Computed values

Task: estimate the r2SCAN+rVV10 result for the band of the Hf-N stretch of NH2 bonded to Hf (mixed with the rock of NH2 bonded to Hf and Si; one mode per cell) at the reacting site after the step N-HfCl3* + NH3 → N-HfCl2(NH2)* + HCl (earlier: HfCl4 binds at N-H and loses Cl as HCl) on β-Si₃N₄(0001) with NH₂ and NH coverages of 6.0 and 6.0 nm⁻² (1.5 nm² surface cell) (remark: not checked against measurements; the product may have lower forms; less sure, as it couples to atoms that were held).
Answer: integrated IR absorption intensity per cell, polarised along the surface normal 0.9 km/mol

Task: estimate the r2SCAN+rVV10 result for the band of the O-H stretch of hydrogen-bonded OH bonded to two Hf (2 modes per cell) at the reacting site before the step O-H* + SiH3(NSi2H6) → O-SiH3* + disilazane on hydroxylated monoclinic HfO2(-111), with 2.3 terminal OH and 2.3 bridging OH per nm² (1.3 nm² cell) (remark: not checked against measurements).
Answer: integrated IR absorption intensity per cell, polarised along the surface normal 75 km/mol

Q: What does HSE06-D3(BJ) give for the band of the O-H stretch of OH bonded to Si (one mode per cell) at the reacting site after the step O-H* + SiMe3(NMe2) → O-SiMe3* + HNMe2 on α-cristobalite SiO₂(101) surface with 4.9 single silanol groups per nm² (1.6 nm² surface cell) (remark: not checked against measurements; the product may have lower forms)?
A: The integrated IR absorption intensity per cell, polarised along the surface normal is 20 km/mol.

Q: What does rev-vdW-DF2 give for the band of the antisymmetric C-H stretch of CH2 bonded to C and Ru (2 modes per cell) at the reacting site after the step Ru(dmbd)(CO)3 → Ru(dmbd)(CO)2* + CO (dmbd = 2,3-dimethylbutadiene) on OH-terminated α-Al₂O₃(0001) with 15.3 bridging OH nm⁻² (1.4 nm² surface cell) (remark: not checked against measurements; the product may have lower forms)?
A: The integrated IR absorption intensity per cell, polarised along the surface normal is 0.0 km/mol.

Task: estimate the DFT-PBEsol result for the band of the bend of OH bonded to Si (the higher in wavenumber of 2 such; one mode per cell) at the reacting site before the step O-H* + O-MoO2Cl* → (O)2MoO2* + HCl (earlier: MoO2Cl2 binds at O-H and loses Cl as HCl) on Si(100)-(2×1), with one OH and one H on each dimer, and every OH on the same side of the row (1.2 nm² cell) (remark: not checked against measurements; another conformer than in r2SCAN+rVV10; rough, from few k-points).
Answer: in-plane IR intensity per cell (x + y) 110 km/mol

Task: estimate the r2SCAN+rVV10 result for the band of the C-C stretch of CH bonded to two C and Ru (mixed with the bend of CH bonded to two C and Ru; the 2nd highest in wavenumber of 4 such; one mode per cell) at the reacting site after the step C5H5* → C5H4* + H* (earlier: Cp is adsorbed alone) on bare Ru(0001) surface (1.0 nm² surface cell) (remark: not checked against measurements; the product may have lower forms).
Answer: integrated IR absorption intensity per cell, polarised along the surface normal 0.0 km/mol

Q: What does DFT-PBEsol give for the band of the umbrella of CH3 bonded to N (mixed with the antisymmetric deformation of CH3 bonded to N; 6 modes per cell) at the reacting site after the step C-H* + Hf(NMe2)4 → C-Hf(NMe2)3* + HNMe2 on diamond (111) face with all top-layer carbon atoms singly terminated by hydrogen (0.9 nm² surface cell) (remark: not checked against measurements; the product may have lower forms; rough, from few k-points)?
A: The in-plane IR intensity per cell (x + y) is 20 km/mol.

Q: What does r2SCAN+rVV10 give for the band of the C-H stretch of CH2 bonded to C and three Mo (the lower in wavenumber of 2 such; one mode per cell) at the reacting site after the step Et* → CH2=CH2* + H* (earlier: Et is adsorbed alone) on bare Mo(110) (1.1 nm² cell) (remark: not checked against measurements; the product may have lower forms)?
A: The integrated IR absorption intensity per cell, polarised along the surface normal is 0.3 km/mol.

Task: estimate the r2SCAN+rVV10 result for the band of the antisymmetric Pt-C stretch of CH3 bonded to Pt (one mode per cell) at the reacting site after the step Pt(MeCp)Me3 → Pt(MeCp)Me2* + Me* on bare Ir(111) surface (1.0 nm² surface cell) (remark: not checked against measurements; other bonds also changed, which the equation doesn't show; the product may have lower forms).
Answer: integrated IR absorption intensity per cell, polarised along the surface normal 0.1 km/mol